compound	space group	system	method	remark	result
alpha-quartz silica	-	substitutional Cd impurity at the Si site, charge -1, spin 1/2, about C1 symmetry, nucleus: O with 2 Si at 1.60 to 1.62 Å, 2.55 Å from the atom with the most spin	r2SCAN on HSE06 geometries	-	¹⁷O quadrupolar coupling constant CQ -4.94 MHz; net spin within the atom's Voronoi cell 0.061 electrons
beta-Ga2O3	C2/m	Ir on Ga's site, charge +2, spin 1, on the Ga site with 6 O at a mean 2.00 Å, about Cs symmetry, nucleus: O with 1 Ir at 1.91 Å and 2 Ga at 1.92 Å, 1.91 Å from the atom with the most spin	r2SCAN on HSE06 geometries	-	¹⁷O quadrupolar coupling constant CQ 5.04 MHz; net spin within the atom's Voronoi cell 0.211 electrons
hafnium oxide	Pca21	Mg-Mg pair (Mg_Hf–Mg_Hf), charge -1, spin 1/2, about C1 symmetry, nucleus: O with 1 O at 1.33 Å, 1 Mg at 2.06 Å and 1 Hf at 2.30 Å, with the most spin	PBEsol on HSE06 geometries	this charge is never the stable one; the electron may be partly the host's own; the sign means little, as η is near 1	¹⁷O quadrupolar coupling constant CQ 11.9 MHz
m-zirconia	-	Si-Si pair (Si_Zr–Si_Zr), charge +1, spin 1/2, about C1 symmetry, nucleus: O with 1 Si at 1.65 Å and 2 Zr at 2.18 to 2.72 Å, 2.13 Å from the atom with the most spin	r2SCAN on HSE06 geometries	-	¹⁷O quadrupolar coupling constant CQ 5.07 MHz; net spin within the atom's Voronoi cell 0.348 electrons
IGZO	P2/m	Li-Al pair (Li_Zn–Al_Zn), Ga and Zn ordered in rows, charge +1, spin 1/2, about C1 symmetry, nucleus: O with 2 Ga at 1.85 to 2.12 Å and 2 Zn at 2.06 to 2.08 Å, 2.6 Å from the atom with the most spin	r2SCAN on HSE06 geometries	-	¹⁷O quadrupolar coupling constant CQ -3.08 MHz; net spin within the atom's Voronoi cell 0.092 electrons
corundum (alumina)	-	Si-C pair (Si_Al–C_O), charge +2, spin 1/2, about C1 symmetry, nucleus: O with 3 Al at 1.88 to 2.00 Å and 1 Si at 1.92 Å, 2.75 Å from the atom with the most spin	r2SCAN on HSE06 geometries	-	¹⁷O quadrupolar coupling constant CQ 3.03 MHz; net spin within the atom's Voronoi cell 0.020 electrons
wurtzite zinc oxide	P63mc	N-Ag pair (N_O–Ag_Zn), charge +1, spin 1/2, about Cs symmetry, nucleus: O with 4 Zn at 1.94 to 1.98 Å, 4.08 Å from the atom with the most spin, mean of 2 alike	r2SCAN on HSE06 geometries	this charge is never the stable one; the ground state is unsure	¹⁷O quadrupolar coupling constant CQ -0.65 MHz; net spin within the atom's Voronoi cell -0.010 electrons
anatase titanium dioxide	I41/amd	N-F pair (N_O–F_O), charge +1, spin 1/2, about Cs symmetry, nucleus: O with 3 Ti at 1.91 to 2.00 Å, 2.79 Å from the atom with the most spin, mean of 2 alike	r2SCAN on HSE06 geometries	this charge is never the stable one	¹⁷O quadrupolar coupling constant CQ -0.74 MHz; net spin within the atom's Voronoi cell 0.035 electrons
cubic yttrium oxide	-	vacancy-N pair (V_Y–N_O), charge 0, spin 1, on the Y site with 6 O at a mean 2.28 Å, about C1 symmetry, nucleus: O with 4 Y at 2.29 to 2.31 Å, 3.06 Å from the atom with the most spin	r2SCAN on HSE06 geometries	-	¹⁷O quadrupolar coupling constant CQ 0.98 MHz; net spin within the atom's Voronoi cell 0.016 electrons
bixbyite In2O3	Ia-3	Au on In's site, charge +1, spin 1/2, on the In site with 6 O at a mean 2.18 Å, about Ci symmetry, nucleus: O with 1 Au at 2.03 Å and 3 In at 2.22 to 2.27 Å, 2.03 Å from the atom with the most spin, mean of 4 alike	r2SCAN on HSE06 geometries	this charge is never the stable one	¹⁷O quadrupolar coupling constant CQ -7.31 MHz; net spin within the atom's Voronoi cell 0.023 electrons
ordered Hf0.5Zr0.5O2	Pc	H-La pair (H_i–La_Zr), polar orthorhombic phase, Hf and Zr in alternate (001) planes, charge -1, spin 1/2, about C1 symmetry, nucleus: O with 2 Zr at 2.02 to 2.24 Å, 1 Hf at 2.09 Å and 1 H at 2.12 Å, 2.24 Å from the atom with the most spin	r2SCAN on HSE06 geometries	this charge is never the stable one	¹⁷O quadrupolar coupling constant CQ 1.75 MHz; net spin within the atom's Voronoi cell 0.046 electrons
magnesium oxide	Fm-3m	substitutional Li impurity at the Mg site, charge 0, spin 1/2, about C4v symmetry, nucleus: O with 5 Mg at 2.14 to 2.21 Å and 1 Li at 2.30 Å, with the most spin	r2SCAN on HSE06 geometries	HSE06, which gave the structure, may spread the hole too far	¹⁷O quadrupolar coupling constant CQ -8.04 MHz; net spin within the atom's Voronoi cell 0.423 electrons
α-quartz germanium dioxide	P3121	Hf-F pair (Hf_Ge–F_O), charge 0, spin 1/2, about C1 symmetry, nucleus: O with 2 Ge at 1.74 to 1.77 Å, 1.77 Å from the atom with the most spin, the lower in isotropic coupling's size of 2 such	r2SCAN on HSE06 geometries	this charge is never the stable one	¹⁷O quadrupolar coupling constant CQ -7.51 MHz; net spin within the atom's Voronoi cell 0.066 electrons